Simulation summary

hydroxylated monoclinic HfO2(-111) surface (2.3 terminal OH/nm², 2.3 bridging OH/nm²), surface Hf atom (bonded to 6 O, and to N of the adsorbate; 1.5 Å below the adsorbate-free surface's top heavy atom) beside the adsorbed product of the step O-H* + O-Hf(NMe2)3* → (O)2Hf(NMe2)2* + HNMe2 (earlier: Hf(NMe2)4 binds at O-H and loses NMe2 as HNMe2), surface concentration Γ = 0.76 nm⁻²
functional: HSE06 ΔSCF on r2SCAN+rVV10 geometries
remark: its lab check passed, but had no case like this; its calibration, in a metal, may not carry over; the product may have lower forms; less sure for a transition metal in a compound
Hf 4f7/2 binding energy (referenced to the vacuum level of the adsorbate-free surface, calibrated to one measured line): 21.25 eV

α-cristobalite SiO2(101) with 4.9 single silanols per nm², Hf atom (in C8H22HfN3; bonded to 3 N, and to 2 O of the surface) of the adsorbed product of the step O-Hf(NEt2)3* + NH3 → O-Hf(NH2)(NEt2)2* + HNEt2 (earlier: Hf(NEt2)4 binds at O-H and loses NEt2 as HNEt2), coverage 0.61 per nm²
functional: PBEsol ΔSCF on r2SCAN+rVV10 geometries
remark: its lab check passed, but had no case like this; its calibration, in a metal, may not carry over; the product may have lower forms; less sure for a transition metal in a compound
Hf 4f7/2 binding energy (referenced to the vacuum level of the adsorbate-free surface, calibrated to one measured line): 20.68 eV